- CrMnN₂ (P4/mmm): r2SCAN volume per atom 9.1 Å3/atom
- ReTi₂Zr₆ (R3̄), (123̄2) surface: r2SCAN workfunction 3.29 eV
- NbNaSiO₅ (P2₁/c): HSE06 theoretical minimum vertical gap between the valence and conduction bands 5.02 eV, theoretical E_gap with SO coupling 5.01 eV
- Ta₃IrO₉ (P6₃): r²SCANh ε_inf 5.80, lowest optical phonon frequency at Γ 58 cm⁻¹, highest Γ-point phonon frequency including LO–TO splitting 913 cm⁻¹